Calculated properties

At the r²SCAN level, CuIrRhZr [Pmmm, #47] shows an imaginary dielectric function ε_2 (interband only) at 3 eV of 26 and an imaginary dielectric function ε_2 (interband only) at 5 eV of 10.
According to r²SCAN, Al4Gd4O11 [Pm, #6] has a Curie temperature of 8.9 K, a magnetic transition temperature (MFA) of 19 K, a Θ_CW of -8.9 K and a magnon bandwidth of 2.9 meV.